According to GGA-PBEsol, MnCoGa2 [#123] has a plasma energy (carriers by spin, majority) of 3.9 eV, a states at Fermi level (carriers by spin, majority) of 0.18 per eV per atom, an electron phonon coupling lambda (carriers by spin, majority) of 0.16, a transport electron phonon coupling (carriers by spin, majority) of 0.19, a plasma energy (carriers by spin, minority) of 2.7 eV and a states at Fermi level (carriers by spin, minority) of 0.24 per eV per atom.